r2SCAN+rVV10, for the best-conducting or the mean polarisation run on InSb2Te4 (R-3m), wavelength: 633, thickness: 10 (remark: above a zero of ε1 at 0.41 eV that is too damped to count) finished: energy of the lowest plasmon for the best-conducting or the mean polarisation = 15.70 eV
r2SCAN, for the best-conducting or the mean polarisation run on HfTi5C4 (Cm) (remark: above a zero of ε1 at 0.94 eV that is too damped to count) finished: energy of the lowest plasmon for the best-conducting or the mean polarisation = 17.69 eV
r2SCAN+rVV10, for the best-conducting or the mean polarisation run on FeB-type hafnium monosilicide (remark: above a zero of ε1 at 0.40 eV that is too damped to count) finished: energy of the lowest plasmon for the best-conducting or the mean polarisation = 19.04 eV
r2SCAN, for the best-conducting or the mean polarisation run on NbNi4 (I4/m) (remark: above a zero of ε1 at 1.21 eV that is too damped to count) finished: energy of the lowest plasmon for the best-conducting or the mean polarisation = 14.06 eV
r2SCAN, for the best-conducting or the mean polarisation run on WAl5 (P6322) (remark: above a zero of ε1 at 0.74 eV that is too damped to count) finished: energy of the lowest plasmon for the best-conducting or the mean polarisation = 18.32 eV
r2SCAN, for the best-conducting or the mean polarisation run on Mn5Si3-type Y5Si3 (remark: above a zero of ε1 at 0.47 eV that is too damped to count) finished: energy of the lowest plasmon for the best-conducting or the mean polarisation = 14.18 eV
r2SCAN, for the best-conducting or the mean polarisation run on CuCrVS4 (Imma) (remark: above a zero of ε1 at 1.09 eV that is too damped to count) finished: energy of the lowest plasmon for the best-conducting or the mean polarisation = 20.92 eV
r2SCAN, for the best-conducting or the mean polarisation run on Sn4SbTe3 (R-3m) (remark: above a zero of ε1 at 0.71 eV that is too damped to count) finished: energy of the lowest plasmon for the best-conducting or the mean polarisation = 14.73 eV
r2SCAN+rVV10, for the best-conducting or the mean polarisation run on Mo9NiSi6 (Cm) (remark: above a zero of ε1 at 1.74 eV that is too damped to count) finished: energy of the lowest plasmon for the best-conducting or the mean polarisation = 22.08 eV
r2SCAN+rVV10, for the best-conducting or the mean polarisation run on Sc2TiCo5B2 (P4/mbm) (remark: above a zero of ε1 at 1.06 eV that is too damped to count) finished: energy of the lowest plasmon for the best-conducting or the mean polarisation = 15.53 eV
PBEsol, for the best-conducting or the mean polarisation run on half-Heusler MgNiSb, wavelength: 555, thickness: 200 (remark: above a zero of ε1 at 1.64 eV that is too damped to count) finished: energy of the lowest plasmon for the best-conducting or the mean polarisation = 15.00 eV
r2SCAN, for the best-conducting or the mean polarisation run on Sr7Bi3O2 (I4/mmm) (remark: above a zero of ε1 at 1.12 eV that is too damped to count) finished: energy of the lowest plasmon for the best-conducting or the mean polarisation = 8.57 eV